Calculated properties

formula  space group  system  experiment  functional  remark  result
hexagonal Ti3Nb2Ge3  P6_3/mcm, no. 193  -  -  r2SCAN meta-GGA  -  volume 16.8 A^3/atom
tetragonal Na2MnCoP2  P4/nmm, no. 129  -  -  r2SCAN meta-GGA  -  density 3.60 g/cc; ΔE vs. competing phases 10 meV/atom; cohesive energy E_c 3.41 eV/atom; DOS at E_F 0.16 per eV per atom
orthorhombic Cs3AuPb2Ge2  Pmmn, no. 59  -  -  r²SCAN+rVV10  -  G-modulus 8 GPa; Young modulus 21 GPa
monoclinic Na3Zn2IrO6  C2/m, no. 12  -  -  r2SCAN meta-GGA  -  volume 10.8 A^3/atom
monoclinic K2(AsF6)F  C2/m, no. 12  -  -  r2SCAN meta-GGA  -  density 3.01 g/cc; ΔE vs. competing phases 50 meV/atom; cohesive energy E_c 3.72 eV/atom
trigonal MnTi2Cl6  P-31m, no. 162  -  -  r²SCAN+U+rVV10  the magnetic order is undecided  maximum local magnetic moment 4.48 μB; magnetization 0.00 T
trigonal Co2CuAl3  P-3m1, no. 164  -  -  r2SCAN meta-GGA  -  volume 12.0 A^3/atom
rhombohedral Ba10N5BrCl4  R-3m, no. 166  -  -  r²SCAN+rVV10  -  net spin moment 0.00 μB per atom
orthorhombic Pt2RhGe  Fmmm, no. 69  -  -  r2SCAN meta-GGA  -  bulk modulus K 227 GPa
tetragonal ScTi2Rh4Sb  I4/mmm, no. 139  -  -  r2SCAN meta-GGA  the magnetic order is undecided  net spin moment 0.11 μB per atom
Fe2O3  Cm  -  Fe2O3 (maghemite (γ)): saturation magnetisation = 0.5 T; Fe2O3 (α, corundum, R-3c): ordered moment = 5 μB (for Fe)  PBE+U  -  maximum local magnetic moment 3.80 μB; magnetization 0.00 T; energy of the lowest non-ferromagnetic order relative to the ferromagnetic state -277 meV per magnetic atom
monoclinic Fe2Cl5  C2/m, no. 12  -  -  r²SCAN+rVV10  the magnetic order is undecided  net spin moment 0.00 μB per atom
Li2FeI4  P-42m  -  -  r2SCAN meta-GGA  -  density 3.84 g/cc; cohesive energy E_c 2.76 eV/atom
triclinic CaLu2HfO6  P-1, no. 2  -  -  r2SCAN meta-GGA  -  density 8.57 g/cc; ΔE vs. competing phases 52 meV/atom; cohesive energy E_c 7.12 eV/atom
triclinic Rb3La2Ta3O12  P1, no. 1  -  -  r2SCAN meta-GGA  -  calculated energy gap 4.03 eV
orthorhombic U9B2N9  Cmmm, no. 65  -  -  r2SCAN meta-GGA  -  density 13.65 g/cc; ΔE vs. competing phases 18 meV/atom; cohesive energy E_c 6.64 eV/atom; DOS at E_F 0.54 per eV per atom
monoclinic Ag2PdBr4  P2_1/c, no. 14  -  -  r²SCAN+rVV10  -  net spin moment 0.00 μB per atom
rhombohedral Sc4Mg4B6O5  R-3m, no. 166  -  -  DFT (PBE)  -  density 3.66 g/cc; ΔE vs. competing phases 25 meV/atom; cohesive energy E_c 5.81 eV/atom; DOS at E_F 0.23 per eV per atom
α-gallium(III) fluoride  -  spin polarisation off  GaF3 (R-3c): formation enthalpy = -278 kcal/mol (single crystal, 298 K)  r²SCAN+U  -  formation energy from the elements -2.92 eV/atom
tetragonal ThFe12  I4/mmm, no. 139  -  -  r2SCAN meta-GGA  -  density 8.55 g/cc; ΔE vs. competing phases 21 meV/atom; cohesive energy E_c 4.74 eV/atom; DOS at E_F 0.52 per eV per atom
tetragonal Zn2GaPN4  I-42m, no. 121  -  -  DD-r²SCANH with spin-orbit coupling  -  calculated energy gap 3.88 eV
orthorhombic EuLuCuSe3  Cmcm, no. 63  -  -  r²SCAN+rVV10  -  volume 22.8 A^3/atom
hexagonal RuNb4N3H2  P-6m2, no. 187  -  -  r2SCAN meta-GGA  -  volume 10.0 A^3/atom
orthorhombic AgCuFe2Te4  I222, no. 23  -  -  r2SCAN meta-GGA  -  formation energy from the elements -0.13 eV/atom
orthorhombic MnOF  Pmn2_1, no. 31  -  -  r²SCAN+U  -  density 4.53 g/cc; ΔE vs. competing phases 70 meV/atom; DOS at E_F 0.24 per eV per atom
cubic LiMgPdSb  F-43m, no. 216  -  -  DFT (PBE)  -  net spin moment 0.00 μB per atom
tetragonal RbNa2NbO4  I-42m, no. 121  -  -  DD-r²SCANH with spin-orbit coupling  -  DD-r2SCANH minimum direct gap minus fundamental gap 0.12 eV
cubic sodium orthophosphate (Na3PO4)  Fm-3m, no. 225  -  Na3PO4 (P-421c): formation enthalpy = -460 kcal/mol (298 K)  r2SCAN meta-GGA  -  formation energy from the elements -2.21 eV/atom
rhombohedral Ac2MnVO6  R-3, no. 148  -  -  r²SCAN+rVV10  -  volume 12.7 A^3/atom
hexagonal FeNb3Se6  P6_322, no. 182  -  -  r2SCAN meta-GGA  -  formation energy from the elements -0.93 eV/atom
CuGaSnSe4  I-4  -  CuGaSnSe4 (tetragonal): band gap = 1.42 eV  HSE06 with spin-orbit coupling  -  calculated energy gap 1.31 eV
monoclinic Ba2Cr2N5  C2/c, no. 15  -  -  r2SCAN meta-GGA  -  calculated energy gap 0.00 eV